Computed values

* Pb2S4SnZn (No. 123): DFT (PBEsol) reflectance at 589 nm 52.39 %, refractive index n (λ = 589 nm) 5.073, optical constant k at λ = 589 nm 2.396, refractive index n (λ = 193 nm) 1.123, optical constant k at λ = 193 nm 1.765
* AlIrO4 (No. 109), at 10 GPa: DFT (PBEsol) (remark: doubtful: two programs disagree under PBEsol) reflectance at 589 nm 22.39 %, optical constant k at λ = 589 nm 1.013, refractive index n (λ = 193 nm) 2.334, optical constant k at λ = 193 nm 0.797
* ordered SnCd3S3.5Se0.5 (No. 156): r2SCAN meta-GGA reflectance at 589 nm 23.41 %, refractive index n (λ = 589 nm) 2.750, optical constant k at λ = 589 nm 0.547, refractive index n (λ = 193 nm) 1.856, optical constant k at λ = 193 nm 1.510
* AgAlIrNb (No. 131): r2SCAN meta-GGA reflectance at 589 nm 49.28 %, refractive index n (λ = 589 nm) 3.347, optical constant k at λ = 589 nm 2.738, refractive index n (λ = 193 nm) 1.883, optical constant k at λ = 193 nm 2.369
* F6MoRb2 (No. 164), on the lattice of Cs2MoF6: DFT (PBEsol) reflectance at 589 nm 5.290 %, refractive index n (λ = 589 nm) 1.597, optical constant k at λ = 589 nm 0.000, refractive index n (λ = 193 nm) 1.292, optical constant k at λ = 193 nm 0.836
* Pb3Pt4Y2Zn (No. 115): mBEEF reflectance at 589 nm 56.90 %, refractive index n (λ = 589 nm) 2.921, optical constant k at λ = 589 nm 3.426, refractive index n (λ = 193 nm) 1.444, optical constant k at λ = 193 nm 2.062
* PdRuSi2 (No. 99): r2SCAN meta-GGA reflectance at 589 nm 49.86 %, refractive index n (λ = 589 nm) 3.796, optical constant k at λ = 589 nm 2.698, refractive index n (λ = 193 nm) 2.281, optical constant k at λ = 193 nm 2.355
* A15 Nb3Si (Pm-3n), -1.2% biaxial strain in the (111) plane: vdW-DF2 reflectance at 589 nm 58.45 %, refractive index n (λ = 589 nm) 3.797, optical constant k at λ = 589 nm 3.679, refractive index n (λ = 193 nm) 1.881, optical constant k at λ = 193 nm 2.683
* BMn3 (No. 62): DFT (PBEsol) (remark: doubtful: two programs disagree under PBEsol) reflectance at 589 nm 65.64 %, optical constant k at λ = 589 nm 4.600, optical constant k at λ = 193 nm 2.212
* Ge2SiTa2Ti3Zr (No. 38): r2SCAN-L reflectance at 589 nm 60.56 %, refractive index n (λ = 589 nm) 2.833, optical constant k at λ = 589 nm 3.747, refractive index n (λ = 193 nm) 2.080, optical constant k at λ = 193 nm 2.345
* ordered Sn0.5Si0.5C3 (No. 38), +2% uniaxial strain along [010], other dimensions held: r2SCAN+rVV10 (remark: doubtful: the k-mesh, or the interpolation on it, may be too coarse) reflectance at 589 nm 12.31 %, refractive index n (λ = 589 nm) 1.469, optical constant k at λ = 589 nm 0.778
* Ag2Au4Y (No. 139): MN12-L reflectance at 589 nm 68.50 %, refractive index n (λ = 589 nm) 1.393, optical constant k at λ = 589 nm 3.459, refractive index n (λ = 193 nm) 1.079, optical constant k at λ = 193 nm 1.593